c-C(CH2CH3)CHCH(O)CHCH/Ru(10-11) was studied in rev-vdW-DF2, where its net charge of the adsorbed species by Bader analysis equals -0.92 e, its adsorbate-induced work function change, one adsorbate per 0.93 nm² equals -0.98 eV and its maximum harmonic vibrational wavenumber of the adsorbate equals 3054 cm⁻¹. the surface reaction cyclo[C(CHCH3)CHCHCHCHCH](ads) → cyclo[C(CHCH2)CHCHCHCHCH](ads) + H(ads) on Mo(111) was studied in r2SCAN+rVV10//rev-vdW-DF2 (remark: not checked against measurements), where its reaction energy with each species adsorbed separately equals -0.44 eV. Within PW6B95-D3(BJ)//ωB97X-D3(BJ), a reaction intermediate of RhCl(CO)2 + BH3 → RhH(CO)2 + BH2Cl (ligand exchange, gas phase) (singlet state, old and new bonds both present) (remark: not checked against measurements) is found to have a H_rel (298 K, separated reactants as zero) of -179.0 kJ/mol. Within PBEsol + Boltzmann transport with electron-phonon scattering, RhTi2 (I4/mmm) (remark: the same calculation in r2SCAN missed its lab check) is found to have a ρa(295 K), phonon-limited of 8.13 μΩ cm, a ρph along the c axis at 295 K of 14.4 μΩ cm, a phonon-limited electrical resistivity at 295 K from the direction-averaged conductivity of 9.52 μΩ cm and a λ_mfp at 295 K, from ρλ/ρe-ph of 14.9 nm. a free-standing (011) film of 8 cation layers cut from polar orthorhombic (Pca21) Hf0.5Zr0.5O2 (polar axis c, Hf and Zr in alternate planes, with 1 HF taken up on each face per 37 Å² cell) was studied in r2SCAN+rVV10 (remark: not checked against measurements; it may have no barrier to the lower form; only metastable), where its effective coordination number (ECoN) of cation layer 1 from the positive polar face equals 5.7, its effective coordination number (ECoN) of cation layer 2 from the positive polar face equals 6.9, its effective coordination number (ECoN) of cation layer 3 from the positive polar face equals 6.3, its effective coordination number (ECoN) of cation layer 4 from the positive polar face equals 6.5, its effective coordination number (ECoN) of cation layer 5 from the positive polar face equals 6.3 and its effective coordination number (ECoN) of cation layer 6 from the positive polar face equals 6.6. the gas-phase oxidative addition Ir(EtCp) + NH3 → IrH(EtCp)(NH2) was studied in ωB97M-V//ωB97X-D3(BJ), where its Eckart tunneling correction factor at 100 °C for the highest transition state on the triplet path equals 1, its Eckart tunneling correction factor at 200 °C for the highest transition state on the triplet path equals 1, its Eckart tunneling correction factor at 300 °C for the highest transition state on the triplet path equals 1 and its Eckart tunneling correction factor at 400 °C for the highest transition state on the triplet path equals 1. Within rev-vdW-DF2 on r2SCAN+rVV10 geometries, one Cr atom on free-standing monolayer 1H-MoS2 with O in place of one S of the upper face (remark: not checked against measurements; the path crosses beside the opening; assumes that the spin changes freely) is found to have a through-layer migration barrier for an atom landing on the upper face, relative to its landing site of 2.35 eV, an energy barrier for penetration through the sheet from below, measured from the landing site of 2.21 eV and a trans-sheet penetration energy barrier measured from the deepest adsorption or binding site of 2.46 eV. Within r2SCAN+rVV10, Ge:Hf0.5Zr0.5O2, tetragonal P42/nmc, 3.12% cation-site substitution with 3.12% O-site vacancies that are not charge-compensated (zero external stress, random alloy modelled by one Zr16Hf15GeO62 SQS) (remark: this method missed its lab check; linear only in small fields; functionals disagree widely) is found to have a mean static k value at fixed strain of 58.8, a smallest principal component of the clamped static dielectric tensor of 19.4, a second-largest principal static permittivity at constant strain of 69.9 and an ε_max^S (static, largest principal value) of 87.0. an O vacancy near the interface of amorphous Al2O3 on bixbyite In2O3(001) (1.9 Å into the amorphous Al2O3 from interface 2, total charge +1, reaction: H in the O vacancy → the vacancy + H on a nearby anion) was studied in r2SCAN (remark: one path at one site in one model; not checked against measurements), where its forward reaction barrier equals 2.18 eV. (Sr_Hf, V_O) defect pair at the 180° domain wall parallel to (010) in the polar orthorhombic Pca2₁ phase of Hf0.5Zr0.5O2 (with tetragonal displacements inverted across the wall and no slip of the polar layers, giving local Pbca order, alternating cation planes normal to c, defect associate of charge 0 occupying (0, 0, 0) and (0.25, -0.25, 0.25) in reduced coordinates of the nonpolar parent, 3-fold oxygen site, 53 Å² of wall per associate, wall motion taking oxygen across the cation plane) was studied in HSE06 on r2SCAN+rVV10 geometries (remark: not checked against measurements), where its migration barrier for the domain-wall step through the defect, easier direction equals 0.887 eV, its domain-wall step barrier through the defect, harder direction equals 1.055 eV, its ΔE_barrier for the DW to pass the defect, overall, easier direction equals 0.973 eV, its overall barrier to wall passage through the defect, higher-barrier direction equals 1.055 eV and its intrinsic domain-wall motion barrier (no defect) for the same wall area equals 0.849 eV. Within transition-state theory on r2SCAN+rVV10, the reaction O-H* + SiMe2(C2H4CF3)(NMe2) → O-SiMe2(C2H4CF3)* + HNMe2 (SiMe2(C2H4CF3)(NMe2) = (dimethylamino)dimethyl(3,3,3-trifluoropropyl)silane) on a-SiO2 (4.1 OH/nm²) (A = 1.45 nm², P = 10 Pa) (remark: not checked against measurements; one patch of a glass that a learned potential made; the slab has a lower form) is found to have an Arrhenius activation energy for desorption of the gaseous product at 250 °C of 0.34 eV, a log10 of the attempt frequency for desorption of the volatile product in s⁻¹ at 250 °C of 15.8 and a log10 k in s⁻¹ for the product desorption step at 250 °C of 12.5. atomic hydrogen adsorbed on the Ir(111) surface with 3.1 preadsorbed acetylacetonate ligands per nm² (1.61 nm² cell, acac: acetylacetonate) was studied in RPBE//rev-vdW-DF2 (remark: the same calculation in rev-vdW-DF2 missed its lab check on clean surfaces; the layer rearranges into a lower form than its reference; the search may have missed a lower arrangement of the layer; the clean surface's cell may differ in width), where its change in adsorbate binding energy from the clean surface (positive = weakened, negative = strengthened) equals 0.26 eV.